Calculated properties

* La2Au3Zn6 [P31m], neutral Au-on-La antisite, 33-atom cell: HSEsol D(E) averaged from about 0.4 eV below to about 0.4 eV above E_F 0.422 states/eV per atom
* Sn2Ti [Fddd]: GGA-PBEsol D(E) averaged from about 0.4 eV below to about 0.4 eV above E_F 0.750 states/eV per atom
* AuPt5 [P4/mmm], nickel replacing platinum (site 3 of 3), 1 in 20: GGA-PBEsol D(E) averaged from about 0.4 eV below to about 0.4 eV above E_F 1.322 states/eV per atom, spin polarization near the Fermi level -7.16 %, total spin moment per cell 1.857 μ_B, largest single-site spin moment (m_max) 0.784 μ_B
* Hf3N4Ti [C2/m], boron replacing nitrogen (site 1 of 5), 1 in 24: GGA-PBEsol D(E) averaged from about 0.4 eV below to about 0.4 eV above E_F 0.340 states/eV per atom
* Sc6RuBi2 [P-62m]: r²SCAN+SOC D(E) averaged from about 0.4 eV below to about 0.4 eV above E_F 0.931 states/eV per atom
* Ga6Mn [Cmcm]: r²SCAN D(E) averaged from about 0.4 eV below to about 0.4 eV above E_F 0.290 states/eV per atom
* bcc vanadium, substitutional lutetium, 1 in 32: rMS-RPBEl D(E) averaged from about 0.4 eV below to about 0.4 eV above E_F 1.567 states/eV per atom
* LaRu2Zn2C [P4/mmm], B substituting for C, 1 in 4: GGA-PBEsol D(E) averaged from about 0.4 eV below to about 0.4 eV above E_F 0.506 states/eV per atom
* WMoRuNi [Pmm2], Fe substituting for Mo, 1 in 8: DFT-LDA D(E) averaged from about 0.4 eV below to about 0.4 eV above E_F 0.971 states/eV per atom
* CoV15 [Cmmm], manganese replacing vanadium (site 2 of 7), 3.33% Mn: GGA-PBEsol D(E) averaged from about 0.4 eV below to about 0.4 eV above E_F 1.364 states/eV per atom
* CoNiAs [Pnma], neutral As vacancy, 24-atom cell: GGA-PBEsol D(E) averaged from about 0.4 eV below to about 0.4 eV above E_F 0.889 states/eV per atom, spin polarization near the Fermi level -28.43 %, total spin moment per cell 3.509 μ_B, largest single-site spin moment (m_max) 1.004 μ_B
* C2Nb4SiSn [P-6m2], neutral silicon antisite on the tin site, 32-atom cell: r²SCAN+SOC D(E) averaged from about 0.4 eV below to about 0.4 eV above E_F 0.445 states/eV per atom